Calculated properties

Task: estimate the r2SCAN meta-GGA result for an interstitial O₂ molecule in a-GaZnO with Ga:Zn = 2:1 (at the edge of a void, settling at charge 0 as a triplet O₂ molecule attached by a 2.34 Å O–Zn bond, the remaining O having zero metal coordination) (remark: a learned potential made the glass; not checked against measurements, and a related check on crystals missed; one site in one model; includes a lasting rearrangement of the glass).
Answer: effective correlation energy U 0.35 eV

Task: estimate the TASK result for an O vacancy near the interface of amorphous Al2O3 on amorphous InGaZnO4 (0.4 Å into the amorphous Al2O3 from interface 2, at a site bonded to 2 Al + 2 In) (remark: one site in one model; includes a wider rearrangement of the stack; not converged with the cell's size; an unsure charge correction; a lower structure may be missing; the same calculation in HSE06 missed its lab check).
Answer: effective correlation energy U (charge +1) -1.52 eV

Q: What does DD-PBE0 give for a substitutional nitrogen impurity (N_O) in an amorphous oxide of In and Zn in the atomic ratio 1:1 (site mean) (remark: a learned potential made the glass; not checked against measurements, and a related check on crystals missed; a single hole may be bound too weakly)?
A: The effective correlation energy U is -0.01 eV.

Task: estimate the HISS result for an interstitial O₂ molecule in a-InZnO with In:Zn = 5:1 (at a site beside a void where it rests at charge 0 as a triplet O2 molecule, with O bonded to In at 2.64 Å, and O bonded to In at 2.47 Å) (remark: a learned potential made the glass; not checked against measurements, and a related check on crystals missed; one site in one model; includes a lasting rearrangement of the glass).
Answer: effective correlation energy U 0.87 eV

Task: estimate the HISS result for an interstitial O2 molecule in amorphous In-Zn oxide (In:Zn = 2:1) (at a site beside a void where it rests at charge 0 as a triplet O2 molecule, with O bonded to no metal, and O bonded to no metal) (remark: a learned potential made the glass; not checked against measurements, and a related check on crystals missed; one site in one model).
Answer: effective correlation energy U 0.19 eV

Task: estimate the DD-PBE0 result for O at an interstitial site in amorphous Ga-Zn oxide (Ga:Zn = 1:2 at. ratio) (site of a peroxide dumbbell at defect charge 0, one O lying 1.95 Å from Ga and 2.07 and 2.25 Å from two Zn, its partner 2.07 and 2.09 Å from two Zn) (remark: a learned potential made the glass; not checked against measurements, and a related check on crystals missed; a single hole may be bound too weakly; one site in one model).
Answer: effective correlation energy U -0.23 eV

Q: What does TASK give for oxygen vacancy (V_O) close to the interface between amorphous SiO₂ and amorphous InGaZnO₄ (1.2 Å deep in the a-InGaZnO₄ layer measured from interface 2, bonded to 3 In) (remark: one site in one model; includes a wider rearrangement of the stack; not converged with the cell's size; a lower structure may be missing; the same calculation in HSE06 missed its lab check)?
A: The effective correlation energy U (charge +1) is -0.01 eV.

Task: estimate the HSE06 hybrid DFT result for N on O's site in amorphous In-Zn oxide (In:Zn = 1:5) (at an O site originally bonded to Zn at 1.94 Å, Zn at 1.94 Å, Zn at 2.03 Å, Zn at 2.14 Å) (remark: a learned potential made the glass; not checked against measurements, and a related check on crystals missed; a single hole may be bound too weakly; one site in one model).
Answer: effective correlation energy U 0.06 eV

Q: What does r2SCAN meta-GGA give for interstitial O in amorphous InGaZnO4 (at a site where it rests at charge 0 as a peroxide ion, with O bonded to Ga at 1.94 Å, Ga at 2.32 Å, and O bonded to Ga at 1.89 Å, Zn at 2.27 Å, Zn at 2.36 Å) (remark: a learned potential made the glass; not checked against measurements, and a related check on crystals missed; a single hole may be bound too weakly; one site in one model)?
A: The effective correlation energy U is -0.53 eV.

Task: estimate the TASK result for extra H atom at an interstitial site near the amorphous Al₂O₃/amorphous SiO₂ interface (depth of 5.1 Å in amorphous SiO₂ from interface 1, 1 O neighbor(s) in charge state +1, 1 Si neighbor(s) in charge state -1) (remark: one site in one model; its depth differs with its charge; the same calculation in HSE06 missed its lab check).
Answer: effective correlation energy U (charge 0) -2.80 eV

Task: estimate the HSE06 hybrid DFT result for oxygen interstitial (O_i) in a-In-Ga-Zn-O with In:Ga:Zn = 1:2:1 (site with a peroxo group for q = 0, binding Ga (1.87 Å) and Zn (2.22 Å) through one O, Zn (1.96 Å) and In (2.15 Å) through the other) (remark: a learned potential made the glass; not checked against measurements, and a related check on crystals missed; a single hole may be bound too weakly; one site in one model).
Answer: effective correlation energy U -1.30 eV

Task: estimate the TASK result for interstitial H near the Si₃N₄/Si(001) interface (7.2 Å on the Si side of interface 1, coordinated by 2 Si at charge +1 and by 1 Si at charge -1) (remark: one site in one model; the same calculation in HSE06 missed its lab check).
Answer: effective correlation energy U (charge 0) -0.19 eV

Task: estimate the HSE06 (relaxed in HSE06) result for O at an interstitial site in amorphous In-Ga oxide (In:Ga = 1:5 at. ratio) (site geometry at q = 0: peroxide, O(1)–Ga 1.95, 1.98 Å, O(2)–Ga 1.92 Å, O(2)–In 2.58 Å) (remark: a learned potential made the glass; not checked against measurements, and a related check on crystals missed; one site in one model).
Answer: effective correlation energy U -0.38 eV

Q: What does r2SCAN meta-GGA give for an O vacancy near the interface of SiO2 on Si0.75Ge0.25(110) strained to Si (4.7 Å into the amorphous SiO2 from interface 2, at a site bonded to 2 Si) (remark: one site in one model; the same calculation in HSE06 missed its lab check)?
A: The effective correlation energy U (charge +1) is -2.90 eV.

Q: What does HISS give for N on O's site in amorphous In-Ga-Zn oxide (In:Ga:Zn = 1:1:4) (at an O site originally bonded to Ga at 1.82 Å, Zn at 1.89 Å, Zn at 1.92 Å) (remark: a learned potential made the glass; not checked against measurements, and a related check on crystals missed; a single hole may be bound too weakly; one site in one model)?
A: The effective correlation energy U is 2.39 eV.

Task: estimate the r2SCAN meta-GGA result for interstitial Hf near the interface of monoclinic HfO2(001) on amorphous SiO2 (1.1 Å into the amorphous SiO2 from interface 2, bonded to 5 O at charge +4, bonded to 6 O at charge -2) (remark: one site in one model; includes a wider rearrangement of the stack; the defect moves or rebonds away from this site; not converged with the cell's size; the same calculation in HSE06 missed its lab check).
Answer: effective correlation energy U (charge +3) -1.32 eV

Q: What does HISS give for the self-trapped-hole peroxide state (q = +2) in a-In-Ga-Zn-O with In:Ga:Zn = 2:1:1 (residing within a few Å of an O atom with states at the top of the valence band, original first shell: 1 Ga at 1.88 Å, 2 Zn at 1.88 and 1.91 Å) (remark: a learned potential made the glass; not checked against measurements, and a related check on crystals missed; a single hole may be bound too weakly; one site in one model)?
A: The effective correlation energy U is -1.09 eV.

Q: What does HISS give for N on O's site in amorphous In-Ga-Zn oxide (In:Ga:Zn = 2:1:2) (at an O site originally bonded to Ga at 1.78 Å, Ga at 1.91 Å, In at 2.15 Å) (remark: a learned potential made the glass; not checked against measurements, and a related check on crystals missed; a single hole may be bound too weakly; one site in one model)?
A: The effective correlation energy U is 0.49 eV.

Q: What does HISS give for interstitial H near the interface of SiO2 on the polar faces of Al0.25Ga0.75N (4.8 Å into the Al0.25Ga0.75N from interface 2, the N face, (000-1), of Al0.25Ga0.75N against SiO2, bonded to 1 N at charge +1, bonded to 2 Al + 1 Ga at charge -1) (remark: one site in one model; the same calculation in HSE06 missed its lab check)?
A: The effective correlation energy U (charge 0) is -2.27 eV.

Task: estimate the HSE06 hybrid DFT result for interstitial O near the interface of amorphous Al2O3 on amorphous InGaZn4O7 (5.4 Å into the amorphous Al2O3 from interface 2, bonded to 1 O at charge +2, bonded to 4 Al at charge -2) (remark: one site in one model; the defect moves or rebonds away from this site; not converged with the cell's size; its depth differs with its charge; this method missed its lab check).
Answer: effective correlation energy U (charge -1) -1.50 eV

Task: estimate the TASK result for interstitial H near the interface of fully strained Si₀.₅Ge₀.₅ on Si(001) (4.1 Å on the Si side of interface 1, coordinated by 2 Si at charge +1 and by 1 Si at charge -1) (remark: one site in one model; the same calculation in HSE06 missed its lab check).
Answer: effective correlation energy U (charge 0) -0.15 eV

Q: What does r2SCAN meta-GGA give for oxygen vacancy near the interface of silicon (110) with SiO₂ (0.6 Å deep in the a-SiO₂ layer measured from interface 2, bonded to 2 Si) (remark: one site in one model; not converged with the cell's size; the same calculation in HSE06 missed its lab check)?
A: The effective correlation energy U (charge +1) is -2.51 eV.

Q: What does r2SCAN meta-GGA give for V_N near the Si₃N₄/GaN interface on the polar faces of GaN (6.0 Å into the GaN from interface 2 (N-face (0001̄) GaN against Si₃N₄), site bonded to 4 Ga) (remark: one site in one model; the same calculation in HSE06 missed its lab check)?
A: The effective correlation energy U (charge 0) is 0.16 eV.

Task: estimate the HISS result for oxygen interstitial (O_i) in a-In-Ga-Zn-O with In:Ga:Zn = 10:1:1 (site whose relaxed q = 0 state is a peroxy group, bonds in Å: first O to Ga 1.87 and In 2.24, second O to In 2.21 and 2.30) (remark: a learned potential made the glass; not checked against measurements, and a related check on crystals missed; a single hole may be bound too weakly; one site in one model).
Answer: effective correlation energy U -1.40 eV

Q: What does DD-PBE0 give for the self-trapped-hole peroxide state (q = +2) in a-In-Ga-Zn-O with In:Ga:Zn = 1:1:2 (within a few Å of an O site at E_V, original bond distances 1.82 Å (Ga–O) and 1.90/2.03/2.22 Å (Zn–O)) (remark: a learned potential made the glass; not checked against measurements, and a related check on crystals missed; a single hole may be bound too weakly; one site in one model; includes a lasting rearrangement of the glass)?
A: The effective correlation energy U is -0.15 eV.

Task: estimate the TASK result for a Si vacancy near the interface of pseudomorphic Si0.75Ge0.25 on Si(001) (0.7 Å into the Si0.75Ge0.25 from interface 1, at a site bonded to 1 Ge + 3 Si) (remark: one site in one model; the same calculation in HSE06 missed its lab check).
Answer: effective correlation energy U (charge +1) 0.06 eV, effective correlation energy U (charge 0) 0.60 eV and effective correlation energy U (charge -1) 0.15 eV

Task: estimate the HSE06 (relaxed in HSE06) result for self-trapped holes (a peroxide at charge +2) in amorphous Ga-Zn oxide (Ga:Zn = 1:1) (on atoms within a few Å of an O site at the top of the valence band, originally bonded to Zn at 1.84 Å, Zn at 1.85 Å, Zn at 1.94 Å) (remark: a learned potential made the glass; not checked against measurements, and a related check on crystals missed; one site in one model).
Answer: effective correlation energy U -0.31 eV

Q: What does HISS give for missing N atom near the interface of a SiO₂ film on GaN(11̄00) (d = 1.8 Å from interface 2 into GaN, NN: 4 Ga) (remark: one site in one model; not converged with the cell's size; the same calculation in HSE06 missed its lab check)?
A: The effective correlation energy U (charge -1) is 1.74 eV and the effective correlation energy U (charge -2) is -0.27 eV.

Task: estimate the r2SCAN meta-GGA result for the O interstitial near the amorphous Al₂O₃/bixbyite In₂O₃(001) interface (interface 2, depth 1.9 Å into a-Al₂O₃, CN(Al) = 2 and CN(In) = 1 for charge +2, CN(Al) = 4 for charge -2) (remark: one site in one model; the defect moves or rebonds away from this site; its depth differs with its charge; the same calculation in HSE06 missed its lab check).
Answer: effective correlation energy U (charge 0) 1.21 eV and effective correlation energy U (charge -1) 0.19 eV

Q: What does HSE06 (relaxed in HSE06) give for a substitutional nitrogen impurity (N_O) in amorphous In-Ga-Zn-O of composition In:Ga:Zn = 4:1:1 (on a fourfold-coordinated O site with In neighbors at 2.14, 2.18, 2.24 and 2.40 Å in the defect-free host) (remark: a learned potential made the glass; not checked against measurements, and a related check on crystals missed; one site in one model)?
A: The effective correlation energy U is 0.00 eV.

Task: estimate the HISS result for an interstitial O₂ molecule in a-GaZnO with Ga:Zn = 5:1 (at the edge of a void, settling at charge 0 as a triplet O₂ molecule attached by a 2.46 Å O–Zn bond, the remaining O having zero metal coordination) (remark: a learned potential made the glass; not checked against measurements, and a related check on crystals missed; one site in one model).
Answer: effective correlation energy U 0.02 eV

Q: What does r2SCAN meta-GGA give for missing N atom near the interface of an Al₂O₃ film on GaN(0001) (6.1 Å into the GaN from interface 2 (N-face (0001̄) GaN against Al₂O₃), site bonded to 4 Ga) (remark: one site in one model; not converged with the cell's size; the same calculation in HSE06 missed its lab check)?
A: The effective correlation energy U (charge +2) is -0.24 eV.